Q: What does r2SCAN give for HgMn3Te4 (P1) (-1.5% uniaxial strain along [010])?
A: The magnetic moment is 0.00 μ_B/atom.

Task: estimate the HSE06 result for Cd2O4Rb2Sr (C2/m).
Answer: calculated direct gap E_g,dir 2.680 eV

Q: What does r2SCAN give for Si6TaV2 (C222)?
A: The electron-phonon mass enhancement parameter λ is 0.368 and the 300 K electron mean free path is 5.600 nm.

Task: estimate the MACE-MPA-0 (machine-learned potential) result for Mo5Ru3 (P4/mmm).
Answer: volume per atom 15.0 A^3/atom

Task: estimate the rev-vdW-DF2 result for orthorhombic silicon diselenide (at 0.5 GPa).
Answer: lowest q = 0 optical phonon frequency ν_opt (minus sign if imaginary) 60.28 1/cm, average lattice thermal conductivity at room temperature 4.994 W/m-K and isotopically pure lattice thermal conductivity κ_pure at room temperature, averaged over x, y and z 5.222 W/m-K

When unstrained MgSe (zincblende, F-43m) is measured, the band gap is 4.0 eV.
Q: What does r2SCAN give for wurtzite magnesium selenide (-4.5% biaxial strain in the (10-10) plane, other dimensions held)?
A: The calculated direct gap E_g,dir is 3.676 eV.

Q: What does PBEsol give for Hf3S8Sr2 (C2/m) (at 6 GPa) (remark: without LO-TO splitting)?
A: The highest Γ-point phonon frequency is 381 1/cm.

Q: What does HSE06 give for LiCaCoH6 (F-43m) (+2% biaxial strain in the (110) plane, other dimensions held)?
A: The calculated VBM–CBM gap is 4.48 eV.

Task: estimate the r2SCAN+SOC result for Ge3Sb4 (Fd-3m).
Answer: volume per atom 28.6 A^3/atom

Task: estimate the HSE06 result for Nb3Ta8Zr (C2/m).
Answer: volume per atom 18.4 A^3/atom

Q: What does r2SCAN give for GeNi7 (Fm-3m)?
A: The magnetic moment is 0.47 μ_B/atom.

Experiment gives unstrained BN (cubic (zincblende), F-43m) a band gap of 6.0 eV (indirect).
Task: estimate the r2SCAN result for c-boron nitride (+2.25% shear strain between [110] and [001]).
Answer: calculated VBM–CBM gap 4.93 eV